First-principles data

[transition-state theory on rev-vdW-DF2//r²SCAN+rVV10] bare W(110), reaction MoOF4 → MoF4* + O* at a full inhibitor layer of acetylacetone (enol) (bound by Hacac → C5H7O2* + ½ H2; 2.7 per nm²), 1.48 nm² cell, gas at 10 Pa (remark: not checked against measurements; from a constrained structure, not a true saddle; the adsorbed precursor is ionized, so this holds only at about one per cell; the product can fall back, so it assumes a further step that takes 1 s; with estimated vibrations): log10(r_net / s⁻¹) per site at 250 °C, competing reactions neglected = -9.9, log10(r_net / s⁻¹) per site at 400 °C, competing reactions neglected = -8.7, log10(r_net / s⁻¹) per site at 550 °C, competing reactions neglected = -9.5
[transition-state theory on r²SCAN+rVV10] non-crystalline Ta2O5 with 4.7 surface OH groups per square nanometer, reaction O-H* + Si(nPr)(OMe)3 → O-Si(nPr)(OMe)2* + MeOH (Si(nPr)(OMe)3 = trimethoxy(propyl)silane), 1.27 nm² cell, gas at 10 Pa (remark: this method missed its lab check on sticking probabilities; one patch of a glass that a learned potential made; other bonds change too; the saddle may be that of another motion; the slab has a lower form): log10(r_net / s⁻¹) per site at 150 °C, competing reactions neglected = -0.2, log10(r_net / s⁻¹) per site at 250 °C, competing reactions neglected = -0.4, log10(r_net / s⁻¹) per site at 350 °C, competing reactions neglected = -1.1, log10(r_net / s⁻¹) per site at 450 °C, competing reactions neglected = -1.5
[transition-state theory on HSE06-D3(BJ)//r²SCAN+rVV10] amorphous Si3N4 with 4.3 NH2 and 4.3 NH per 100 Å² of surface, reaction N-H* + Ru(dmpd)2 → N-Ru(dmpd)* + Hdmpd (Ru(dmpd)2 = bis(2,4-dimethylpentadienyl)ruthenium) at a full inhibitor layer of acetic acid (bound by AcOH + NH2* → C2H3O2* + NH3; 4.3 per nm²), less one molecule per cell,, 1.16 nm² cell, gas at 10 Pa (remark: not checked against measurements; a spectator ligand has slipped on or left its metal; its edge-sharing tetrahedra may be unusually reactive; one patch of a glass that a learned potential made; the slab has a lower form; with estimated vibrations): log10(r_net / s⁻¹) per site at 150 °C, competing reactions neglected = -30.9, log10(r_net / s⁻¹) per site at 250 °C, competing reactions neglected = -25.4, log10(r_net / s⁻¹) per site at 350 °C, competing reactions neglected = -21.7
[transition-state theory on r²SCAN+rVV10] clean TiSi2(001) with the C54 structure, reaction Mo(CO)6 → Mo(CO)5* + CO* (with further changes of bonds), 1.57 nm² cell, gas at 10 Pa (remark: this method missed its lab check on sticking probabilities; includes a rearrangement of the surface; other bonds change too; the adsorbed molecule has a nearly broken bond; the product can fall back, so it assumes a further step that takes 1 s; the slab has a lower form): log10(r_net / s⁻¹) per site at 150 °C, competing reactions neglected = 4.1, log10(r_net / s⁻¹) per site at 250 °C, competing reactions neglected = 3.4, log10(r_net / s⁻¹) per site at 350 °C, competing reactions neglected = 2.7, log10(r_net / s⁻¹) per site at 450 °C, competing reactions neglected = 2.2
[transition-state theory on rev-vdW-DF2//r²SCAN+rVV10] clean Ru(0001), reaction [C2H3O2]* + Ru(EtCp)2 → EtCp* + [C2H3O2]Ru(EtCp)* (Ru(EtCp)2 = bis(ethylcyclopentadienyl)ruthenium) at a full inhibitor layer of acetic acid (bound by AcOH → C2H3O2* + ½ H2; 7.6 per nm²), 1.57 nm² cell, gas at 10 Pa (remark: not checked against measurements; from a constrained structure, not a true saddle; its electronic state is in doubt; the final products' energy is unknown; with estimated vibrations): log10(r_net / s⁻¹) per site at 150 °C, competing reactions neglected = -94.3, log10(r_net / s⁻¹) per site at 250 °C, competing reactions neglected = -76.6, log10(r_net / s⁻¹) per site at 350 °C, competing reactions neglected = -64.5
[transition-state theory on optB88-vdW//r²SCAN+rVV10] methylated amorphous SiO2 (a model of SiOCH), with 2.8 Si-CH3 and 1.4 OH per nm², reaction O-[C3H9Si]* + SiH2I2 → O-SiH2I* + [C3H9Si]I at a full inhibitor layer of (dimethylamino)trimethylsilane (bound by SiMe3(NMe2) + H* → SiC3H9* + C2H7N; 0.7 per nm²), 1.45 nm² cell, gas at 10 Pa (remark: not checked against measurements; one patch of a glass that a learned potential made; the slab may have a lower form; with estimated vibrations): log10(r_net / s⁻¹) per site at 250 °C, competing reactions neglected = -17.1, log10(r_net / s⁻¹) per site at 400 °C, competing reactions neglected = -13.5, log10(r_net / s⁻¹) per site at 550 °C, competing reactions neglected = -11.2
[transition-state theory on r²SCAN+rVV10] clean Cu(111), reaction Hf(NMe2)4 → C8H23HfN4* + H* (by C-H scission; Hf(NMe2)4 = tetrakis(dimethylamido)hafnium) at a full inhibitor layer of ethanol (bound by EtOH → C2H5O* + ½ H2; 4.7 per nm²), less one molecule per cell,, 1.48 nm² cell, gas at 10 Pa (remark: not checked against measurements; assumes that the H is carried off; from a constrained structure, not a true saddle; the inhibitors move aside, over an unknown barrier; with estimated vibrations): log10(r_net / s⁻¹) per site at 150 °C, competing reactions neglected = -10.5, log10(r_net / s⁻¹) per site at 250 °C, competing reactions neglected = -9.5, log10(r_net / s⁻¹) per site at 350 °C, competing reactions neglected = -8.8
[transition-state theory on optB88-vdW//r²SCAN+rVV10] pristine (100) surface of TiN, reaction Ru(tmm)(CO)3 → Ru(tmm)(CO)2* + CO* (Ru(tmm)(CO)3 = tricarbonyl(trimethylenemethane)ruthenium) at a full inhibitor layer of butanethiol (bound by BuSH → C4H9S* + ½ H2; 5.6 per nm²), less one molecule per cell,, 1.78 nm² cell, gas at 10 Pa (remark: not checked against measurements; a structure isn't fully relaxed; an upper limit; from a constrained structure, not a true saddle; the final products' energy is unknown; the inhibitors move aside, over an unknown barrier; the reference layer relaxed to a lower form; the true top may be higher; with estimated vibrations): log10(r_net / s⁻¹) per site at 150 °C, competing reactions neglected = -28.0, log10(r_net / s⁻¹) per site at 250 °C, competing reactions neglected = -23.1, log10(r_net / s⁻¹) per site at 350 °C, competing reactions neglected = -19.7
[transition-state theory on rev-vdW-DF2//r²SCAN+rVV10] non-crystalline Al2O3 with 7.2 surface OH groups per square nanometer, reaction O-[C3H9Si]* + MoO2Cl2 → O-MoOCl2(O[C3H9Si])* at a full inhibitor layer of (dimethylamino)trimethylsilane (bound by SiMe3(NMe2) + H* → SiC3H9* + C2H7N; 2.7 per nm²), 1.11 nm² cell, gas at 10 Pa (remark: not checked against measurements; one patch of a glass that a learned potential made; the product can fall back, so it assumes a further step that takes 1 s; the slab has a lower form; with estimated vibrations): log10(r_net / s⁻¹) per site at 250 °C, competing reactions neglected = -8.3, log10(r_net / s⁻¹) per site at 400 °C, competing reactions neglected = -6.9, log10(r_net / s⁻¹) per site at 550 °C, competing reactions neglected = -7.9
[transition-state theory on r²SCAN+rVV10] bare Mo(110), reaction Si(OH)(OtBu)3 → Si(OtBu)3* + OH* (Si(OH)(OtBu)3 = tris(tert-butoxy)(hydroxy)silane), 1.12 nm² cell, gas at 10 Pa (remark: this method missed its lab check on sticking probabilities; crowded by its periodic images; the adsorbed molecule has a nearly broken bond; the product can fall back, so it assumes a further step that takes 1 s): log10(r_net / s⁻¹) per site at 150 °C, competing reactions neglected = 4.2, log10(r_net / s⁻¹) per site at 250 °C, competing reactions neglected = 4.2, log10(r_net / s⁻¹) per site at 350 °C, competing reactions neglected = 4.1, log10(r_net / s⁻¹) per site at 450 °C, competing reactions neglected = 3.0
[transition-state theory on rev-vdW-DF2//r²SCAN+rVV10] clean Pt(111), reaction Ru(tmm)(CO)3 → Ru(tmm)(CO)2* + CO* (Ru(tmm)(CO)3 = tricarbonyl(trimethylenemethane)ruthenium) at a full inhibitor layer of butanethiol (bound by BuSH → C4H9S* + ½ H2; 5.4 per nm²), 1.67 nm² cell, gas at 10 Pa (remark: not checked against measurements; from a constrained structure, not a true saddle; the final products' energy is unknown; with estimated vibrations): log10(r_net / s⁻¹) per site at 150 °C, competing reactions neglected = -44.9, log10(r_net / s⁻¹) per site at 250 °C, competing reactions neglected = -36.7, log10(r_net / s⁻¹) per site at 350 °C, competing reactions neglected = -31.1
[transition-state theory on ωB97M-V//r²SCAN+rVV10] a-WO3 with 4.1 OH/nm² (W native oxide model), reaction SiMe3(NMe2) → SiC5H15N(H)* (in which the surface's O-H bond parts, with what it took from the surface in brackets; SiMe3(NMe2) = (dimethylamino)trimethylsilane), 1.46 nm² cell, gas at 10 Pa (remark: r2SCAN+rVV10 missed its lab check on sticking probabilities; no saddle was found; one patch of a glass that a learned potential made; the product can fall back, so it assumes a further step that takes 1 s): log10(r_net / s⁻¹) per site at 150 °C, competing reactions neglected = 3.9, log10(r_net / s⁻¹) per site at 250 °C, competing reactions neglected = 0.5, log10(r_net / s⁻¹) per site at 350 °C, competing reactions neglected = -1.9, log10(r_net / s⁻¹) per site at 450 °C, competing reactions neglected = -3.6
[transition-state theory on HSE06-D3(BJ)//r²SCAN+rVV10] non-crystalline HfO2 with 6.7 surface OH groups per square nanometer, reaction O-H* + HfCl4 → O-HfCl3* + HCl at a full inhibitor layer of pyrrole (bound by pyrrole + OH* → C4H4N* + H2O; 3.3 per nm²), 1.19 nm² cell, gas at 10 Pa (remark: not checked against measurements; from a constrained structure, not a true saddle; one patch of a glass that a learned potential made; the true top may be higher; with estimated vibrations): log10(r_net / s⁻¹) per site at 150 °C, competing reactions neglected = -0.6, log10(r_net / s⁻¹) per site at 250 °C, competing reactions neglected = -0.7, log10(r_net / s⁻¹) per site at 350 °C, competing reactions neglected = -0.7
[transition-state theory on HSE06-D3(BJ)//r²SCAN+rVV10] hydroxylated monoclinic ZrO2(-111), with 4.5 bridging OH per nm², reaction O-H* + Mo(PhEt)2 → O-Mo(PhEt)(PhEt·H)* (Mo(PhEt)2 = bis(ethylbenzene)molybdenum), 1.33 nm² cell, gas at 10 Pa (remark: r2SCAN+rVV10 missed its lab check on sticking probabilities; a lower path may exist; the product can fall back, so it assumes a further step that takes 1 s; with estimated vibrations): log10(r_net / s⁻¹) per site at 150 °C, competing reactions neglected = -8.3, log10(r_net / s⁻¹) per site at 250 °C, competing reactions neglected = -8.5, log10(r_net / s⁻¹) per site at 350 °C, competing reactions neglected = -9.5, log10(r_net / s⁻¹) per site at 450 °C, competing reactions neglected = -10.2
[transition-state theory on rev-vdW-DF2//r²SCAN+rVV10] amorphous InGaZnO4 with 6.9 OH per nm², reaction Ru(EtCp)2 → Ru(EtCp)* + EtCp* (Ru(EtCp)2 = bis(ethylcyclopentadienyl)ruthenium), 1.16 nm² cell, gas at 10 Pa (remark: this method missed its lab check on sticking probabilities; crowded by its periodic images; one patch of a glass that a learned potential made; the product can fall back, so it assumes a further step that takes 1 s; the saddle covers only part of the step; the slab has a lower form; with estimated vibrations): log10(r_net / s⁻¹) per site at 150 °C, competing reactions neglected = -25.0, log10(r_net / s⁻¹) per site at 250 °C, competing reactions neglected = -23.1, log10(r_net / s⁻¹) per site at 350 °C, competing reactions neglected = -21.7, log10(r_net / s⁻¹) per site at 450 °C, competing reactions neglected = -20.8
[transition-state theory on rev-vdW-DF2//r²SCAN+rVV10] H-terminated Si(110) (one H per top-layer Si atom), reaction B2H6 → B2H5* + H* (opening one of the surface's Si-Si bonds), 1.25 nm² cell, gas at 10 Pa (remark: this method missed its lab check on sticking probabilities; with estimated vibrations): log10(r_net / s⁻¹) per site at 150 °C, competing reactions neglected = -27.2, log10(r_net / s⁻¹) per site at 250 °C, competing reactions neglected = -21.6, log10(r_net / s⁻¹) per site at 350 °C, competing reactions neglected = -17.9, log10(r_net / s⁻¹) per site at 450 °C, competing reactions neglected = -15.4